{"formula": "Nb2V2CN3", "sg": "P2/m", "xc": "AM05", "density of states within about 0.2 eV of the Fermi level [states/eV per atom]": 0.459}
{"formula": "ZnSnSb2", "sg": "I-42d", "case": "uniaxial ε_[110] = -3%, ε⊥ = 0", "xc": "PET-MAD-S 1.6+D3(BJ) (machine-learned potential)", "remark": "without LO-TO splitting", "highest zone-center phonon [cm⁻¹]": 224}
{"formula": "Mg2SnGeAsP3", "sg": "P1", "xc": "PBEsol", "electron effective mass [electron masses]": 0.13}
{"formula": "V3B4", "sg": "Immm", "xc": "r²SCAN", "theoretical band gap [eV]": 0.00}
{"formula": "WRu3", "sg": "I4/mmm", "xc": "PBEsol", "phonon-limited resistivity at 300 K [μΩ cm]": 13.3}
{"formula": "GaInNAs", "sg": "Pmn21", "case": "-1% biaxial strain in the (001) plane", "xc": "PBEsol", "remark": "without LO-TO splitting", "highest zone-center phonon [cm⁻¹]": 568}
{"formula": "Y2MoO2", "sg": "I4/mmm", "xc": "SCAN+rVV10", "remark": "not the ground state", "density of states within about 0.2 eV of the Fermi level [states/eV per atom]": 0.126, "largest spin moment on one atom [μB]": 3.057}
{"formula": "Ga3AlP2As2", "sg": "Cm", "xc": "HSE06", "density [g/cm³]": 4.295, "mean distance to the nearest neighbour [Å]": 2.392, "lattice constant a [Å]": 13.07, "lattice constant b [Å]": 3.943, "lattice constant c [Å]": 6.828, "β of the conventional cell [°]": 100.1}
{"formula": "Zn2SnSiAs4", "sg": "I-42m", "case": "at 1 GPa", "xc": "HISS", "volume [Å³ per atom]": 22.7}
{"formula": "YScAl2N4", "sg": "C2/m", "xc": "LDA (VWN)", "theoretical smallest direct gap [eV]": 1.546}
{"formula": "Sc2VC2", "sg": "C2/c", "xc": "r2SCAN+SOC", "volume [Å³ per atom]": 13.6}
{"formula": "AuAsO4", "sg": "I-4", "xc": "mBEEF", "theoretical band gap [eV]": 2.43}
{"formula": "6H-CdI2", "sg": "P3m1", "xc": "rVV10", "remark": "without LO-TO splitting", "highest zone-center phonon [cm⁻¹]": 141}
{"formula": "stannite-type Cu2CdSnSe4", "case": "-1.2% equibiaxial strain in (100)", "xc": "r²SCAN", "lowest optical phonon at the zone centre (negative if imaginary) [cm⁻¹]": 45.48}
{"formula": "CrSeTe", "sg": "P3m1", "xc": "r2SCAN+rVV10", "remark": "without LO-TO splitting", "highest zone-center phonon [cm⁻¹]": 257}
{"formula": "gahnite (ZnAl2O4)", "case": "-2.25% [111] uniaxial strain", "xc": "DD-PBE0", "theoretical band gap [eV]": 7.32}
{"formula": "K2Tl3InBr6", "sg": "C2", "case": "+1% equibiaxial strain in (001)", "xc": "PBEsol", "theoretical smallest direct gap [eV]": 2.363}
{"formula": "K4SeSO6", "sg": "P3m1", "xc": "SevenNet-0 (machine-learned potential)", "elastic Debye temperature [K]": 178.2}
{"formula": "BaPtN", "sg": "P42/mmc", "xc": "MACE-MPA-0 (machine-learned potential)", "volume [Å³ per atom]": 21.2}
{"formula": "Cu3PSe4", "sg": "P-43m", "xc": "r²SCAN", "lowest optical phonon at the zone centre (negative if imaginary) [cm⁻¹]": 59.15, "mean lattice thermal conductivity at 300 K [W/(m K)]": 3.557, "mean lattice thermal conductivity at 300 K with a single isotope of each element [W/(m K)]": 3.589}
{"formula": "CdHg6S7", "sg": "R3m", "xc": "PBEsol0", "volume [Å³ per atom]": 24.9}
{"formula": "Ir4Cu3", "sg": "R3", "case": "at 10 GPa", "xc": "HSE06", "volume [Å³ per atom]": 12.8}
{"formula": "CaCuTeF", "sg": "P4/nmm", "case": "-1.5% equibiaxial strain in (001)", "xc": "r²SCAN", "theoretical band gap [eV]": 2.07}
{"formula": "V2Ru", "sg": "P4/mmm", "xc": "r²SCAN", "density [g/cm³]": 8.504, "mean distance to the nearest neighbour [Å]": 2.563, "lattice constant a [Å]": 2.968, "lattice constant c [Å]": 8.999, "mean distance from the V site to its 8 nearest neighbours [Å]": 2.571}
{"formula": "Ta3Ga2", "sg": "P4/mbm", "xc": "PET-OMAD-S (machine-learned potential)", "shear modulus (Hill average) [GPa]": 102.4, "Young's modulus (Hill average) [GPa]": 259.2, "elastic constant C11 [GPa]": 305.1, "elastic constant C12 [GPa]": 133.8, "elastic constant C13 [GPa]": 128.1, "elastic constant C33 [GPa]": 272.4}
{"formula": "Rb2PdF3Cl", "sg": "Amm2", "xc": "mBEEF", "volume [Å³ per atom]": 23.3}
{"formula": "Y3RuAl3Si2", "sg": "P-62m", "xc": "PBEsol", "lowest optical phonon at the zone centre (negative if imaginary) [cm⁻¹]": 130.1, "resistivity from phonons at 300 K (in the basal plane) [μΩ cm]": 51.59, "resistivity from phonons at 300 K (along c) [μΩ cm]": 38.58, "electron-phonon coupling constant λ": 0.276, "electrons' mean free path at 300 K [nm]": 6.683}
{"formula": "LT-ZrMo2O8", "case": "+1.6% equibiaxial strain in (001)", "xc": "PBEsol", "energy relative to the unstrained cell [meV/atom]": 3.029, "mean in-plane stress, positive in tension [GPa]": 1.583}
{"formula": "HfSeH2", "sg": "R3m", "case": "-1.5% equibiaxial strain in (0001)", "xc": "DD-r2SCANH", "theoretical band gap [eV]": 1.04}
{"formula": "Ba2SeH2", "sg": "I4/mmm", "case": "+1% equibiaxial strain in (100)", "xc": "PBEsol", "lowest optical phonon at the zone centre (negative if imaginary) [cm⁻¹]": 71.11}
{"formula": "HfV3Ga2C2", "sg": "P3m1", "xc": "PET-OMat-S (machine-learned potential)", "bulk modulus [GPa]": 149}
{"formula": "AlB2-type HfB2", "sg": "P6/mmm", "case": "-3% [11-20] uniaxial strain", "xc": "PET-OMAD-S (machine-learned potential)", "lowest optical phonon at the zone centre (negative if imaginary) [cm⁻¹]": 408.0}